First-principles data

orthorhombic Y3RhPt2GaSn2 in Amm2, orthorhombic by DFT (r2SCAN) → plasma energy 3.81 eV, rms electron group velocity at E_F 5.06 ×10⁵ m/s, figure of merit ρ_0λ 18.2 ×10⁻¹⁶ Ω m², minimum unscreened plasma frequency 2.96 eV, maximum plasma frequency 5.09 eV, ρλ along the most favorable axis 10.5 ×10⁻¹⁶ Ω m²
tetragonal Pd7CuAs2 in I4/mmm, tetragonal by DFT (r2SCAN) → plasma energy 4.68 eV, rms electron group velocity at E_F 5.85 ×10⁵ m/s, figure of merit ρ_0λ 14.6 ×10⁻¹⁶ Ω m², minimum unscreened plasma frequency 4.22 eV, maximum plasma frequency 5.48 eV, ρλ along the most favorable axis 11.1 ×10⁻¹⁶ Ω m²